First-principles data

Compound & Space group & Case & Functional & Result \\
\hline
PdAuO2 & P63/mmc & - & BLYP & near-Fermi-level density of states (DOS, window half-width ≈ 0.4 eV) 0.575 states/eV per atom \\
K2CuSb & Cmcm & - & HSE & ρ 3.312 g/cm³; average nearest-neighbour interatomic distance 3.040 Å; lattice parameter along the a axis 10.57 Å; b-axis lattice constant 7.997 Å; cell parameter along the c axis 6.250 Å; avg. distance from Cu to its 2 NNs 2.520 Å \\
In2Al2N3Sb & Pm & neutral In-on-Al antisite (site 4 of 4), 32-atom cell & r²SCAN & near-Fermi-level density of states (DOS, window half-width ≈ 0.4 eV) 0.117 states/eV per atom \\
Zr2PdAl & - & (110)-oriented slab, roughly 11 Å in thickness, outermost Al sites occupied by Si & HSE & near-Fermi-level density of states (DOS, window half-width ≈ 0.2 eV) 0.553 states/eV per atom \\